DFT results

Ni2Cu in Immm | r²SCAN | Im ε_inter at ħω = 0.5 eV: 62 | Im ε_inter at ħω = 0.75 eV: 42 | Im ε_inter at ħω = 1 eV: 33 | Im ε_inter at ħω = 1.25 eV: 31 | Im ε_inter at ħω = 1.5 eV: 27 | Im ε_inter at ħω = 2 eV: 18
tetragonal MgRh5Al4 intermetallic in P4/mmm | r²SCAN | Im ε_inter at ħω = 3 eV: 12 | Im ε_inter at ħω = 5 eV: 4.7
Ba3Pd3In in Cmcm | r²SCAN | Im ε_inter at ħω = 0.5 eV: 73 | Im ε_inter at ħω = 0.75 eV: 39 | Im ε_inter at ħω = 1 eV: 27 | Im ε_inter at ħω = 1.25 eV: 20 | Im ε_inter at ħω = 1.5 eV: 15 | Im ε_inter at ħω = 2 eV: 11
monoclinic La2NiIr intermetallic in P2_1/m | r²SCAN | Im ε_inter at ħω = 0.5 eV: 29 | Im ε_inter at ħω = 0.75 eV: 26 | Im ε_inter at ħω = 1 eV: 26 | Im ε_inter at ħω = 1.25 eV: 31 | Im ε_inter at ħω = 1.5 eV: 30 | Im ε_inter at ħω = 2 eV: 25
monoclinic Ca3Rh2Ga4 intermetallic in C2/m | r²SCAN | Im ε_inter at ħω = 3 eV: 8.0 | Im ε_inter at ħω = 5 eV: 5.2
orthorhombic TiRh intermetallic in Cmcm | r²SCAN | Im ε_inter at ħω = 3 eV: 23 | Im ε_inter at ħω = 5 eV: 12
orthorhombic PdPt6Sb2 (palladium platinum antimonide) in Immm | r²SCAN | Im ε_inter at ħω = 0.5 eV: 69 | Im ε_inter at ħω = 0.75 eV: 51 | Im ε_inter at ħω = 1 eV: 40 | Im ε_inter at ħω = 1.25 eV: 31 | Im ε_inter at ħω = 1.5 eV: 27 | Im ε_inter at ħω = 2 eV: 18
rhombohedral C2 Se1 Zr4 in R-3m | r²SCAN | Im ε_inter at ħω = 3 eV: 9.4 | Im ε_inter at ħω = 5 eV: 9.9
monoclinic AgCoSe2 (silver cobalt selenide) in P2_1/m | r²SCAN | Im ε_inter at ħω = 3 eV: 9.9 | Im ε_inter at ħω = 5 eV: 7.1
Sc4CPSe2 in P2/m | r²SCAN | Im ε_inter at ħω = 0.5 eV: 3.6 | Im ε_inter at ħω = 0.75 eV: 2.3 | Im ε_inter at ħω = 1 eV: 0.82 | Im ε_inter at ħω = 1.25 eV: 0.78 | Im ε_inter at ħω = 1.5 eV: 1.2 | Im ε_inter at ħω = 2 eV: 7.8
tetragonal BaMg2NiIn intermetallic in P4/mmm | r²SCAN | Im ε_inter at ħω = 0.5 eV: 16 | Im ε_inter at ħω = 0.75 eV: 14 | Im ε_inter at ħω = 1 eV: 18 | Im ε_inter at ħω = 1.25 eV: 16 | Im ε_inter at ħω = 1.5 eV: 15 | Im ε_inter at ħω = 2 eV: 22
tetragonal Y2Ir5InB2 (yttrium iridium indium boride) in P4/mbm | r²SCAN | Im ε_inter at ħω = 0.5 eV: 42 | Im ε_inter at ħω = 0.75 eV: 23 | Im ε_inter at ħω = 1 eV: 24 | Im ε_inter at ħω = 1.25 eV: 26 | Im ε_inter at ħω = 1.5 eV: 24 | Im ε_inter at ħω = 2 eV: 22